Simulation summary

hydroxyl-covered (0001) face of alpha-Al₂O₃ bearing 15.3 bridged OH groups per square nanometre, surface O atom (bonded to Al, and to Mo of the adsorbate; 0.6 Å above the adsorbate-free surface's top heavy atom) beside the adsorbed product of the step O-H* + MoF6 → O-MoF5* + HF, coverage 0.73 × 10¹⁴ cm⁻² / r2SCAN+rVV10 (remark: the product may have lower forms) / bond distance R(O–Al) 2.01 Å / oxygen–molybdenum bond distance to the adsorbate 1.76 Å